First-principles data

We ran DFT (r2SCAN) on fergusonite NbNdO4 and found that its bulk modulus B is 125 GPa.

When Mn5Al (space group Cmmm) is calculated with DFT (r2SCAN), the bulk modulus B is 74 GPa.